First-principles data

GePS [#12] by r²SCAN+rVV10 -> mean distance from the P site to its 2 nearest neighbours 2.353 Å
AlPS2 [#13] by GGA-PBEsol -> mean distance from the P site to its 2 nearest neighbours 2.374 Å